Simulation summary

A neutral aluminum antisite on the ruthenium site in RuCuAl4 (I4/mmm, no. 139) (24 atoms per supercell, pure elements as reference) was studied in HSE06 (remark: doubtful: it includes the strain energy of another functional's geometry), where its defect formation enthalpy ΔHf equals 3.08 eV.
Within PBEsol, CeRhIn5 (P4/mmm) is found to have a largest local magnetic moment (spin contribution) of 0.564 μ_B. Experiment gives it an ordered moment of 0.8 μB (tetragonal, for Ce).
Ti9Fe2Au16 (I4/mmm, no. 139) (two dopants in close proximity) was studied in r2SCAN (remark: doubtful), where its near-Fermi-level density of states (DOS, window half-width ≈ 0.4 eV) equals 0.486 states/eV per atom, its spin polarization ratio near the Fermi energy equals -25.95 %, its total spin moment per cell equals 0.745 μ_B and its largest local magnetic moment (spin contribution) equals 2.647 μ_B.
MgAg2Cu (I-4m2, no. 119) was studied in PBEsol, where its near-Fermi-level density of states (DOS, window half-width ≈ 0.2 eV) equals 0.293 states/eV per atom, its ⟨vF⟩ equals 12.02 10⁵ m/s, its polycrystalline shear modulus in the Voigt-Reuss-Hill approximation equals 33.59 GPa, its modulus of elasticity (Hill average) equals 90.73 GPa, its elastic constant C11 equals 118.2 GPa and its elastic constant C12 equals 92.14 GPa.
The (100) face of LaCuNiGe2 (I-4m2, no. 119) (thickness t = 8.3 Å) was studied in r2SCAN (remark: doubtful), where its near-Fermi-level density of states (DOS, window half-width ≈ 0.2 eV) equals 0.658 states/eV per atom.
The (001) face of Rb2CoO3 (Cmce, no. 64) (thickness t = 13.0 Å) was studied in HSE06 (remark: not the ground state; doubtful: the cells may be in different spin or electronic states, so their differences needn't come from the stated change), where its electron affinity χ equals 2.74 eV.
Ti4P3 (I-43d, no. 220) was studied in BLYP, where its near-Fermi-level density of states (DOS, window half-width ≈ 0.4 eV) equals 0.740 states/eV per atom.
Within HSE06, the (11-20) surface of Mn4AlC2As (P-6m2) (4.4 Å film) is found to have a net magnetization of 1.49 μ_B/atom.
Within PBEsol, PbCd4Te5 (I4/m, no. 87) is found to have a near-Fermi-level density of states (DOS, window half-width ≈ 0.4 eV) of 0.304 states/eV per atom.
A (11-20) film of LaIrZn (about 11 Å thick, with Ru for the outermost Ir) was studied in optB88-vdW, where its vacuum work function equals 2.86 eV.
Within r2SCAN, a lead-on-scandium substitution in ScAlO3 perovskite (Pnma, no. 62) (site fraction 1/8) is found to have an a of 5.247 Å, a unit-cell edge length b of 7.264 Å, a c-axis length of 4.980 Å, an average nearest-neighbor distance at the 8-coordinate dopant site of 2.419 Å and a relative change in mean atomic volume of 2.262 %.
An ultrathin sheet of TaMo2S3Se3 (Cm, no. 8) (2-layer) was studied in HSE06+D3(BJ) (remark: doubtful), where its vacuum work function equals 5.80 eV.